Calculated properties

monoclinic ScCuSSe (#12) by PET-OMAD-S (machine-learned potential) → bulk elastic modulus 68 GPa
orthorhombic HRhS₂ (#31) by PET-MAD-S 1.6+D3(BJ) (machine-learned potential) → bulk elastic modulus 43 GPa
Ca2In (P-62m) by DFT-r2SCAN → bulk elastic modulus 30 GPa
ZrIn6 (Fm-3m) by DFT (LDA) → bulk elastic modulus 67 GPa
cubic NiCd₃ (#221) by DFT-PBEsol → bulk elastic modulus 99 GPa
cubic Be₄FePb (#216) by PET-OMat-S (machine-learned potential) → bulk elastic modulus 136 GPa
orthorhombic MgZn₂SSe₂ (#44) by MACE-MPA-0 (machine-learned potential) → bulk elastic modulus 56 GPa
monoclinic Ni₂BC (#9) by PET-OMat-S (machine-learned potential) → bulk elastic modulus 131 GPa
orthorhombic ordered Sn₀.₅Ge₀.₅ (#51) by DFT (LDA) → bulk elastic modulus 54 GPa
rhombohedral Ta₂ZnC (#166) by PET-OMAD-S (machine-learned potential) → bulk elastic modulus 182 GPa
tetragonal Zr₂Pt₂GaBi (#122) by PET-OMAD-S (machine-learned potential) → bulk elastic modulus 135 GPa
monoclinic In₄NP₂As (#6) by DFT-PBEsol → bulk elastic modulus 72 GPa
YAuZn2Ge (I4mm) by PET-OMat-S (machine-learned potential) → bulk elastic modulus 85 GPa
Pb5Se5Te (C2/m) by GFN1-xTB (tight binding) → bulk elastic modulus 64 GPa
cubic VCoGe (#216) by PET-OMat-S (machine-learned potential) → bulk elastic modulus 164 GPa
V2MoCrN4 (P-6m2) by MACE-MPA-0 (machine-learned potential) → bulk elastic modulus 281 GPa
monoclinic Cs₂YBiS₄ (#10) by PET-OMAD-S (machine-learned potential) → bulk elastic modulus 41 GPa
Co5RuAl6 (Cmmm) by DFT-r2SCAN → bulk elastic modulus 202 GPa
monoclinic TaMoCo₅Pt (#5) by PET-OMat-S (machine-learned potential) → bulk elastic modulus 233 GPa
tetragonal Mg₂SnSiN₄ (#82) by DFT-PBEsol → bulk elastic modulus 152 GPa
monoclinic Ta₂NbMo₆ (#12) by PET-OMat-S (machine-learned potential) → bulk elastic modulus 230 GPa
cubic SrMoF₆ (#225) by WC → bulk elastic modulus 55 GPa
tetragonal Al₄BP₅ (#119), same cell size and shape as Ga₄BP₅ by MACE-MPA-0 (machine-learned potential) → bulk elastic modulus 99 GPa
tetragonal Fr₂NiH₄ (#139) by DFT-HSE06 → bulk elastic modulus 12 GPa